{"compound": "Ni2N", "space_group": "Pbcn", "method": "GGA-PBEsol", "formation energy [eV/atom]": 0.13}